| crystal | symmetry | system | method | remark | substitution energy E_sub [eV] |
|---|---|---|---|---|---|
| C5Si3Ti2 | P3m1 | titanium-site scandium (ScTi) (site 1 of 2), 1 out of 6 | PBEsol | doubtful: it includes the strain energy of another functional's geometry | 1.4 |
| ordered Sn0.25Si0.75 | P-3m1 | silicon-site phosphorus (PSi) (next to 4 Si), 1 out of 24 | PBEsol | - | 0.2 |
| ordered GaP0.4As0.6 | R3m | phosphorus-site carbon (CP) (site 2 of 2), 1 out of 8 | PBE | doubtful: it includes the strain energy of another functional's geometry | 3.0 |
| Sc3InGa2N6 | Cm | Si substituting for In, 1 in 4 | MACE-MPA-0 (machine-learned potential) | - | -1.0 |
| STeTi | - | tellurium-site arsenic (AsTe) in a sheet, 1 out of 12 | PBEsol | doubtful | 0.7 |
| SnPtTe4 | P2/m | Sb substituting for Sn, 1 in 4 | r2SCAN | doubtful: it includes the strain energy of another functional's geometry | 0.4 |
| C3Hf5N2 | C2/m | carbon-site oxygen (OC) (site 1 of 2), 1 out of 9 | r2SCAN | doubtful | -3.3 |
| ordered Hf0.75Zr0.25O2 | I-42m | hafnium-site silicon (SiHf) (site 1 of 2), 1 out of 6 | MACE-MPA-0 (machine-learned potential) | - | 2.9 |
| ordered Ta0.25Nb0.75N | P-6m2 | tantalum-site tungsten (WTa), 1 out of 4 | rev-vdW-DF2 | - | 1.5 |
| CSi | P3m1 | carbon-site nitrogen (NC) (site 1 of 5), 1 out of 20 | LDA | - | -0.9 |
| Mg3Sc | Pm-3m | magnesium-site lead (PbMg), 1 out of 24 | PBE | doubtful: it includes the strain energy of another functional's geometry | -0.8 |
| LaO3Y | P-3m1 | oxygen-site phosphorus (PO) (next to 4 Y), 1 out of 18 | LDA | - | 8.0 |
| O8Ti3V | Cmmm | titanium-site bismuth (Bi(Ti)) (site 1 of 2), 1 out of 6 | PBEsol | - | 6.4 |
| GeSi5W3 | Fmm2 | tungsten-site vanadium (next to 1 Ge and 9 Si), 1 out of 9 | PBEsol | - | -0.4 |
| ScIn2GaO6 | R3 | Al substituting for Ga, 1 in 4 | revPBE | doubtful: it includes the strain energy of another functional's geometry | -2.7 |
| BKN2Na2 | I4/mmm | sodium-site zinc (ZnNa), 1 out of 10 | r2SCAN | - | 2.1 |
| hexagonal La2O3 | - | oxygen-site arsenic (AsO) (4-fold site), 1 out of 18 | r²SCAN+D3(BJ) | doubtful: it includes the strain energy of another functional's geometry | 8.2 |
| MoS2Se2Ta | P-6m2 | tantalum-site iron (FeTa), 1 out of 4 | r²SCAN+rVV10 | doubtful: it includes the strain energy of another functional's geometry | 2.5 |
| Ir | - | substitutional palladium dopant (PdIr), 1 out of 27 | r²SCAN+rVV10 | doubtful: it includes the strain energy of another functional's geometry | 0.5 |
| Ga3Al4P7 | R3m | Pb substituting for Ga (site 3 of 3), 1 in 9 | r2SCAN | - | 2.4 |
| TiMoS4 | P-6m2 | As substituting for S (next to 3 Mo), 1 in 16 | TPSS | doubtful: it includes the strain energy of another functional's geometry | 1.7 |
| NbW2MoSe8 | Pmm2 | S substituting for Se (site 1 of 4), 1 in 16 | PBE+D3(BJ) | - | -0.5 |
| ordered AlSe0.625S0.375 | Pm | aluminum-site tin (SnAl) (site 7 of 8), 1 out of 16 | MACE-MPA-0 (machine-learned potential) | doubtful: it includes the strain energy of another functional's geometry | 0.9 |
| As4Ge3 | P31c | arsenic-site carbon (CAs) (site 2 of 4), 1 out of 16 | r2SCAN | - | 2.5 |